Formula	Space group	System	measured	Method	Remark	Electron effective mass [m_e]
diyttrium triselenide (Y2Se3)	Pnma	-	-	LDA	doubtful: the gap is so narrow that the bands may be inverted	0.40
ZrSi5N8	R-3m	-	-	GFN1-xTB (tight binding)	doubtful	2.59
Al2InN3	P-3m1	+1% biaxial strain in the (0001) plane	-	PBE	-	0.35
TiWO5	Pmc2_1	+1.5% shear strain between [001] and [010]	-	PBE	doubtful: the cell may not be fully relaxed	1.01
LiBaLuTeO6	F-43m	-	-	r²SCAN	-	0.38
HfZrSn2O8	P2	-	-	r²SCAN	-	0.42
TaNbO5	P2_1/m	-1.5% biaxial strain in the (001) plane	-	PBEsol	-	0.51
yttrium orthoniobate (YNbO4)	I-4m2	-	-	PBEsol	doubtful	0.46
Tl2Ga2SeTe3	Pma2	-	-	PBE	doubtful	0.50
YSc2In2N5	Cmcm	-	-	PBEsol	-	0.25
Pb3ZrHf2O9	P4/mmm	-	-	PBEsol	doubtful	0.26
Rb2CdF2Cl2	P4/mmm	-	-	LDA	-	0.47
wurtzite zinc monoselenide	-	-	ZnSe (zincblende, F-43m): electron mass 0.14 m_e	GLLB-SC	-	0.12
Cs2SiF6	Fm-3m	-	-	PBEsol	-	0.50
fluorite calcium difluoride	-	+1% biaxial strain in the (001) plane	-	PBEsol	-	0.54
ordered SnS0.5Se0.5	Amm2	-	-	LDA	-	0.21